r2SCAN predicts that neutral antisite titanium on the aluminum sublattice (Ti_Al) in tetragonal intermetallic TiRh2Al (I4/mmm, No. 139) (32-atom supercell) (remark: doubtful: the result may have an error that comes from the set-up or the analysis) has a mean outward shift of the defect site's first shell of neighbours of 0.007 Å.
r2SCAN predicts that neutral antisite indium on the tungsten sublattice (In_W) in orthorhombic tungsten indium oxide (WInO4) (Cmmm, No. 65) (24-atom supercell) has a mean outward shift of the defect site's first shell of neighbours of 0.158 Å and a largest shift of a host atom of 0.248 Å.
r2SCAN predicts that a neutral vacant carbon site (Va_C) (next to 2 Ta and 4 Ti) in orthorhombic titanium tantalum niobium carbide (Ti2TaNbC4) (Pmmm, No. 47) (32-atom supercell) has a mean outward shift of the defect site's first shell of neighbours of 0.109 Å and a largest shift of a host atom of 0.121 Å.
r2SCAN gives neutral antisite aluminum on the platinum sublattice (Al_Pt) in tetragonal intermetallic Pt2CuAl (P4/mmm, No. 123) (32-atom supercell) a mean outward shift of the defect site's first shell of neighbours of -0.005 Å and a largest shift of a host atom of 0.141 Å.
HSE06 predicts that a neutral vacant oxygen site (Va_O) (site 1 of 6) in triclinic magnesium scandium vanadium oxide (MgSc2VO6) (P1, No. 1) (30-atom supercell) has a mean outward shift of the defect site's first shell of neighbours of 0.198 Å and a largest shift of a host atom of 0.308 Å.
r2SCAN predicts that a neutral Pt vacancy in Ti3PtC2 (P63/mmc) (48-atom cell) has a mean outward shift of the defect site's first shell of neighbours of -0.004 Å and a largest shift of a host atom of 0.044 Å.
r2SCAN gives neutral antisite antimony on the gallium sublattice (Sb_Ga) (site 4 of 4) in orthorhombic AlGa4PSb4 (Imm2, No. 44) (30-atom supercell) a mean outward shift of the defect site's first shell of neighbours of 0.230 Å and a largest shift of a host atom of 0.395 Å.
r2SCAN gives a neutral Ag-on-Hf antisite in HfAgZn (P4/nmm) (24-atom cell) a mean outward shift of the defect site's first shell of neighbours of -0.038 Å and a largest shift of a host atom of 0.160 Å.
r2SCAN gives a neutral Ag-on-Cu antisite in Au4AgCu2 (Pbam) (28-atom cell) a mean outward shift of the defect site's first shell of neighbours of 0.079 Å and a largest shift of a host atom of 0.161 Å.
r2SCAN gives a neutral vacant sodium site (Va_Na) (site 3 of 4) in monoclinic MgNa4Si2Se6 (C2, No. 5) (26-atom supercell) a mean outward shift of the defect site's first shell of neighbours of -0.006 Å and a largest shift of a host atom of 0.162 Å.
r2SCAN gives a neutral Nb vacancy (8-fold site) in Nb8V (I4/mmm) (27-atom cell) a mean outward shift of the defect site's first shell of neighbours of -0.113 Å and a largest shift of a host atom of 0.146 Å.
r2SCAN predicts that neutral antisite silicon on the tin sublattice (Si_Sn) (site 4 of 4) in trigonal Si3GeSn2 (P3m1, No. 156) (36-atom supercell) has a mean outward shift of the defect site's first shell of neighbours of -0.176 Å and a largest shift of a host atom of 0.192 Å.
r2SCAN gives a neutral vacant gallium site (Va_Ga) (5-fold site) in tetragonal intermetallic Ba2MgGa3Al4 (P-4m2, No. 115) (30-atom supercell) a mean outward shift of the defect site's first shell of neighbours of 0.006 Å and a largest shift of a host atom of 0.072 Å.
r2SCAN gives a neutral vacant cobalt site (Va_Co) in monoclinic scandium cobalt silicide (Sc2Co2Si) (C2/m, No. 12) (35-atom supercell) a mean outward shift of the defect site's first shell of neighbours of 0.026 Å and a largest shift of a host atom of 0.100 Å.
r2SCAN gives a neutral Al-on-P antisite (next to 4 In) in In3AlN2P2 (P3m1) (32-atom cell) a mean outward shift of the defect site's first shell of neighbours of 0.091 Å and a largest shift of a host atom of 0.195 Å.
r2SCAN predicts that a neutral Ge vacancy in Sc2RhGeSi (C2/m) (30-atom cell) has a mean outward shift of the defect site's first shell of neighbours of 0.009 Å and a largest shift of a host atom of 0.140 Å.
HSE06 gives a neutral vacant yttrium site (Va_Y) (site 3 of 3) in rhombohedral lanthanum yttrium oxide (LaY3O6) (R3, No. 146) (70-atom supercell) a mean outward shift of the defect site's first shell of neighbours of 0.256 Å and a largest shift of a host atom of 0.498 Å.
HSE06 predicts that a neutral vacant oxygen site (Va_O) (site 1 of 3) in monoclinic Ni2P2O7 (dinickel diphosphate) (C2/m, No. 12) (33-atom supercell) (remark: not the ground state) has a mean outward shift of the defect site's first shell of neighbours of -0.443 Å and a largest shift of a host atom of 0.445 Å.
r2SCAN predicts that neutral antisite magnesium on the silicon sublattice (Mg_Si) in tetragonal Mg2Si (dimagnesium silicide) (P4/nmm, No. 129) (24-atom supercell) has a mean outward shift of the defect site's first shell of neighbours of 0.145 Å and a largest shift of a host atom of 0.263 Å.
r2SCAN gives a neutral vacant gold site (Va_Au) in tetragonal calcium gold silicide (CaAu2Si2) (I4/mmm, No. 139) (25-atom supercell) a mean outward shift of the defect site's first shell of neighbours of 0.041 Å and a largest shift of a host atom of 0.163 Å.
r2SCAN gives a neutral Ag-on-Pd antisite (site 2 of 4) in NbPd9Ag2 (P4/mmm) (24-atom cell) a mean outward shift of the defect site's first shell of neighbours of 0.009 Å and a largest shift of a host atom of 0.013 Å.
r2SCAN gives a neutral vacant lanthanum site (Va_La) in tetragonal intermetallic CaLa2CoBi (P4/mmm, No. 123) (30-atom supercell) a mean outward shift of the defect site's first shell of neighbours of 0.212 Å and a largest shift of a host atom of 0.254 Å.
HSE06 predicts that a neutral vacant selenium site (Va_Se) in tetragonal MnCd4Se4Te (I-4, No. 82) (30-atom supercell) has a mean outward shift of the defect site's first shell of neighbours of -0.275 Å and a largest shift of a host atom of 0.659 Å.
r2SCAN gives a neutral vacant aluminum site (Va_Al) (13-fold site) in orthorhombic intermetallic CoAl3 (Cmcm, No. 63) (24-atom supercell) a mean outward shift of the defect site's first shell of neighbours of -0.026 Å and a largest shift of a host atom of 0.188 Å.
r2SCAN predicts that neutral antisite silver on the gold sublattice (Ag_Au) (13-fold site) in tetragonal intermetallic Au4Ag3Al (P4/mmm, No. 123) (32-atom supercell) has a mean outward shift of the defect site's first shell of neighbours of 0.002 Å and a largest shift of a host atom of 0.060 Å.
r2SCAN predicts that neutral antisite gold on the vanadium sublattice (Au_V) in tetragonal intermetallic VAu3 (I4/mmm, No. 139) (32-atom supercell) has a mean outward shift of the defect site's first shell of neighbours of 0.032 Å and a largest shift of a host atom of 0.043 Å.
r2SCAN gives neutral antisite iridium on the lanthanum sublattice (Ir_La) in trigonal intermetallic La3IrNi2Sn3 (P31m, No. 157) (27-atom supercell) a mean outward shift of the defect site's first shell of neighbours of -0.021 Å and a largest shift of a host atom of 0.182 Å.
HSE06 predicts that a neutral vacant carbon site (Va_C) in triclinic ZnHgC4N4Se4 (P1, No. 1) (28-atom supercell) has a mean outward shift of the defect site's first shell of neighbours of -0.293 Å and a largest shift of a host atom of 1.012 Å.
r2SCAN gives a neutral vacant zirconium site (Va_Zr) in tetragonal intermetallic MgZr2Pt2 (P4/mbm, No. 127) (30-atom supercell) a mean outward shift of the defect site's first shell of neighbours of 0.006 Å and a largest shift of a host atom of 0.105 Å.
r2SCAN predicts that a neutral vacant gallium site (Va_Ga) in tetragonal Ga2In3As3Sb2 (I-4m2, No. 119) (30-atom supercell) has a mean outward shift of the defect site's first shell of neighbours of -0.229 Å and a largest shift of a host atom of 0.415 Å.
r2SCAN gives a neutral vacant platinum site (Va_Pt) in tetragonal intermetallic ScPtPd6 (P4/mmm, No. 123) (32-atom supercell) a mean outward shift of the defect site's first shell of neighbours of -0.020 Å and a largest shift of a host atom of 0.031 Å.
r2SCAN predicts that a neutral C vacancy in Ta2AlC (R3m) (28-atom cell) has a mean outward shift of the defect site's first shell of neighbours of -0.020 Å and a largest shift of a host atom of 0.047 Å.